{"formula": "amorphous multicomponent oxide with In, Ga and Zn cations in a mole ratio of 1:3:2", "case": "metal atom (of those within 4 Å) whose 1s level changes most at interstitial H (charge +1)", "xc": "HSE06 on r2SCAN geometries", "remark": "such values missed their lab check; a learned potential made the glass; some sites include a lasting rearrangement of the glass", "mean absolute ⁶⁷Zn quadrupolar coupling constant C_Q over 15 sites where that atom is Zn [MHz]": 28.6, "⁶⁷Zn C_Q magnitude (min of 15 Zn sites) [MHz]": 16.3, "largest absolute ⁶⁷Zn quadrupole coupling constant C_Q among 15 sites occupied by Zn [MHz]": 52.5, "variability (1 SD) in the magnitude of the ⁶⁷Zn QCC (C_Q) across 15 Zn-occupied sites [MHz]": 11.0, "magnitude of the ⁷¹Ga quadrupole coupling constant C_Q, averaged over 15 sites where the metal is Ga [MHz]": 18.1, "⁷¹Ga nuclear quadrupole coupling constant C_Q (smallest absolute value, 15 sites with Ga in that position) [MHz]": 5.9}
{"formula": "amorphous multicomponent oxide with In, Ga and Zn cations in a mole ratio of 2:1:1", "case": "nearest metal to an H on metal at an O vacancy holding two H (charge 0)", "xc": "HSE06 on r2SCAN geometries", "remark": "such values missed their lab check; a learned potential made the glass", "mean absolute ⁶⁷Zn quadrupolar coupling constant C_Q over 4 sites where that atom is Zn [MHz]": 23.2, "⁶⁷Zn C_Q magnitude (min of 4 Zn sites) [MHz]": 18.6, "largest absolute ⁶⁷Zn quadrupole coupling constant C_Q among 4 sites occupied by Zn [MHz]": 32.8, "variability (1 SD) in the magnitude of the ⁶⁷Zn QCC (C_Q) across 4 Zn-occupied sites [MHz]": 6.5}